crystal & case & method & remark & gas-phase electronic energy component of the Gibbs free energy of activation at 25 °C [kJ mol⁻¹] & implicit-solvent correction to the activation free energy at 25 °C [kJ mol⁻¹] & ZPE contribution to ΔG‡ at 25 °C [kJ mol⁻¹] & thermal enthalpy term in the activation free energy at 25 °C [kJ mol⁻¹] & activation entropy term −TΔS‡ at 25 °C [kJ mol⁻¹] \\
\hline
aqueous reaction Si(NHSiH$_3$)(NH$_2$)$_2$-NH$_2$ + HF$_2$⁻ (Si–N scission, SiN_x cluster model) & 3 additional explicit water molecules, 1 M etchant, associative mechanism & ωB97M-V/SMD//B3LYP-D4 & this method missed its lab check; ωB97M-V's Si-N barriers are far below those from measured etch rates & -16.9 & -32.8 & 22.2 & -1.8 & 56.7 \\
H$_3$O⁺-assisted aqueous reaction of HF with the low-k SiOCH model cluster Si(CH$_3$)$_2$F-OSiH$_3$ that breaks the Si–O bond & adduct-free direct pathway, 1 M etchant as a preformed complex, 3 added explicit waters & ωB97M-V/SMD//B3LYP-D4 & this method missed its lab check; a lower path may exist & 10.3 & 11.2 & 11.7 & -1.2 & 55.5 \\
hydrolytic scission of the Si–N linkage of Si(NH$_2$)$_3$-N(SiH$_3$)$_2$, a molecular model of silicon nitride, facilitated by F⁻ in aqueous medium & 3 additional explicit water molecules, 1 M etchant, associative mechanism & ωB97M-V/SMD//B3LYP-D4 & this method missed its lab check; ωB97M-V's Si-N barriers are far below those from measured etch rates & 3.2 & 30.4 & -0.8 & -4.8 & 65.2 \\
Y-O bond breaking by H$_3$PO$_4$(aq) in Y$_2$O$_3$ modeled as an Y(OH)$_2$(H$_2$O)-OY(OH)$_2$(H$_2$O) cluster & 3 additional explicit waters, etchant concentration 1 mol/L, via initial coordination of the entering group to the metal & ωB97M-V/SMD//B3LYP-D4 & this method missed its lab check; the metal has fewer neighbors than in many solids, so may react far more easily than its film; the metal may hold too few waters; ωB97M-V's barriers on metals are below measured ones; forms with a further bridge, which can be much lower, were left out & 46.9 & 6.4 & -1.9 & -2.2 & 3.8 \\
aqueous cleavage of the Si-O bond of Si(OH)2-O in the ring Si(OH)2O(Si(OH)2O) (a cluster model of strained SiO2) by H3PO4 & 3 additional explicit water molecules, 1 M etchant, associative mechanism & ωB97M-V/SMD//B3LYP-D4 & this method missed its lab check & -146.7 & 96.4 & 5.4 & -7.0 & 71.6 \\
Ge-Ge bond cleavage by HCl in the germanium cluster model GeH$_2$(GeH$_3$)-GeH$_3$ in water & adduct-free direct pathway, 1 M etchant as a preformed complex, 3 added explicit waters & ωB97M-V/SMD//B3LYP-D4 & this method missed its lab check; ωB97M-V's barriers for Ge and SiGe are far above those from measured etch rates & 78.0 & 29.4 & -11.3 & 6.1 & 39.4 \\
aqueous cleavage of the Si-O bond of Si(OH)3-OH by H2O2 (keeping its O-O bond) & 3 additional explicit water molecules, 1 M etchant, associative mechanism & ωB97M-V/SMD//B3LYP-D4 & this method missed its lab check & -64.7 & 76.3 & 10.7 & -4.5 & 59.6 \\
the aqueous cleavage of the Zr-O bond of Zr(OH)3-OZr(OH)3 (a cluster model of ZrO2) by HO2⁻ (keeping its O-O bond) & 3 further explicit waters, etchant at 1 mol/L, a path on which the metal first binds the new group & ωB97M-V/SMD//B3LYP-D4 & this method missed its lab check; the metal has fewer neighbors than in many solids, so may react far more easily than its film; the metal may hold too few waters; ωB97M-V's barriers on metals are below measured ones; forms with a further bridge, which can be much lower, were left out & -2.3 & 48.4 & 3.8 & -2.8 & 4.3 \\
the aqueous cleavage of the Si-H bond of Si(BH3⁻)(SiH3)(OH)-H (a cluster model of silicon with boron) by HF & 3 further explicit waters, etchant at 1 mol/L, associative path & ωB97M-V/SMD//B3LYP-D4 & this method missed its lab check & 87.9 & -24.1 & -3.0 & -0.6 & 49.2 \\
neutral Ga–P bond hydrolysis in Ga(OH)$_2$(H$_2$O)–PH$_2$ (GaP cluster model) in water & 1 further explicit water, in pure water, hydrolysis & ωB97M-V/SMD//B3LYP-D4 & this method missed its lab check; the metal has fewer neighbors than in many solids, so may react far more easily than its film; the metal may hold too few waters; ωB97M-V's barriers on metals are below measured ones & 10.2 & 28.0 & -3.4 & -5.0 & 45.5 \\
aqueous cleavage of the Si-O bond of SiH-O at a corner of the cage Si4O6, whose other corners bear H (a cluster model of hydrogen silsesquioxane) by H3PO4 & 3 additional explicit water molecules, 1 M etchant, associative mechanism & ωB97M-V/SMD//B3LYP-D4 & this method missed its lab check & -75.6 & 61.0 & -0.3 & -1.7 & 61.1 \\
the aqueous cleavage of the Si-N bond of Si(NH2)3-NHSiH3 (a cluster model of silicon nitride) by OH⁻ with N(CH3)4⁺ & 3 further explicit waters, etchant at 1 mol/L, its parts already together, associative path & ωB97M-V/SMD//B3LYP-D4 & this method missed its lab check; ωB97M-V's Si-N barriers are far below those from measured etch rates & -29.5 & 34.1 & 10.5 & -2.0 & 58.5 \\
aqueous Si(OSiH$_3$)(OH)$_2$-OH + HF$_2$⁻ reaction (Si–O cleavage, SiO$_2$ cluster model) & 3 additional explicit water molecules, 1 M etchant, associative mechanism & ωB97M-V/SMD//B3LYP-D4 & this method missed its lab check & -96.9 & 74.8 & 10.3 & -3.6 & 61.6 \\
peracetic acid (PAA) oxidation of the Si–Si bond of the Si model cluster SiH$_2$(OH)–SiH$_2$F in aqueous solution & multistep oxidation in 1 M etchant with 3 extra explicit solvent waters & ωB97M-V/SMD//B3LYP-D4 & this method missed its lab check & 27.2 & -28.6 & 8.6 & -3.8 & 60.8 \\
Si–H oxidation in Si(GeH$_3$)$_2$(OH)–H (SiGe model cluster) by HO$_2$⁻(aq) & multistep oxidation in 1 M etchant with 3 extra explicit solvent waters & ωB97M-V/SMD//B3LYP-D4 & this method missed its lab check; probably too high, as this functional overestimates saddles with a long O-O bond & 37.0 & 26.5 & -2.9 & -4.2 & 13.5 \\
Si–O bond cleavage in Si(OH)$_3$-OSiH$_3$ (a cluster model of SiO$_2$) by aqueous F⁻ in the presence of NH$_4$⁺ & extra explicit H2O: 3, etchant: 1 mol/L, preassociated, mechanism: associative & ωB97M-V/SMD//B3LYP-D4 & this method missed its lab check & -58.7 & 45.4 & 13.6 & -3.5 & 63.0 \\
oxidation by the HO$_2$⁻ anion in water of the Ge-Si bond in a Ge(OSiH$_3$)(SiH$_3$)$_2$-SiH$_3$ cluster representing SiGe with a native oxide layer & multistep oxidation in 1 M etchant with 3 extra explicit solvent waters & ωB97M-V/SMD//B3LYP-D4 & this method missed its lab check; ωB97M-V's barriers for Ge and SiGe are far above those from measured etch rates & 1.4 & 23.4 & -4.5 & -1.9 & 5.4 \\
Sc(OH)$_2$(H$_2$O)–OSc(OH)$_2$(H$_2$O) + H$_3$O⁺(aq) (Sc–O acid hydrolysis, Sc$_2$O$_3$ cluster model) & with 3 extra water molecules treated explicitly, 1 mol L⁻¹ etchant, via hydrolysis & ωB97M-V/SMD//B3LYP-D4 & this method missed its lab check; the metal has fewer neighbors than in many solids, so may react far more easily than its film; the metal may hold too few waters; ωB97M-V's barriers on metals are below measured ones; forms with a further bridge, which can be much lower, were left out & 45.6 & -0.2 & 7.3 & -9.3 & 21.3 \\
the aqueous cleavage of the Si-Si bond of Si(OH)3-SiH3 (a cluster model of silicon) by HF2⁻ & 4 further explicit waters, etchant at 1 mol/L, associative path & ωB97M-V/SMD//B3LYP-D4 & this method missed its lab check & -96.9 & 94.4 & 3.1 & 0.9 & 48.3 \\
the aqueous cleavage of the Si-O bond of SiF3-OSiH3 (a cluster model of SiO2) by H3PO4 with H3O⁺ & 3 further explicit waters, etchant at 1 mol/L, its parts already together, associative path & ωB97M-V/SMD//B3LYP-D4 & this method missed its lab check; rough, as its top isn't a saddle & 27.6 & -27.3 & -1.2 & 2.1 & 50.3 \\
aqueous Si(CH$_2$SiH$_3$)F$_2$-CH$_2$SiH$_3$ + HF reaction (Si-C cleavage, SiC or SiCO cluster model) & 3 additional explicit water molecules, 1 M etchant, associative mechanism & ωB97M-V/SMD//B3LYP-D4 & this method missed its lab check & 118.2 & -15.5 & 0.5 & -0.8 & 54.3 \\
cleavage of the Si–N bond by aqueous F⁻ in the Si(CH$_3$)$_3$-NHSiH$_3$ cluster model of SiCN & extra explicit H2O: 3, etchant: 1 mol/L, pathway: direct, no adduct & ωB97M-V/SMD//B3LYP-D4 & this method missed its lab check; ωB97M-V's Si-N barriers are far below those from measured etch rates & 3.1 & 46.0 & -0.5 & -1.6 & 58.3 \\
aqueous cleavage of the Si-O bond of SiF2-O in the ring SiF2O(SiH2O)3 (a cluster model of SiO2) by HF2⁻ & 3 additional explicit water molecules, 1 M etchant, associative mechanism & ωB97M-V/SMD//B3LYP-D4 & this method missed its lab check & 73.9 & -48.8 & -4.0 & -2.9 & 5.9 \\
attack of H$_3$PO$_4$(aq) that breaks the Si–N bond of SiF$_3$-N(SiH$_3$)$_2$ (a cluster representing silicon nitride) & 3 additional explicit water molecules, 1 M etchant, associative mechanism & ωB97M-V/SMD//B3LYP-D4 & this method missed its lab check; ωB97M-V's Si-N barriers are far below those from measured etch rates & -49.8 & 27.8 & 2.3 & -4.4 & 68.1 \\